With HSE06, we obtain for the (0001) surface of Ca2Zr7O16 (R-3) (ending in 3 O over 3 Zr, from the bulk band edges) an ionisation energy of 7.22 eV.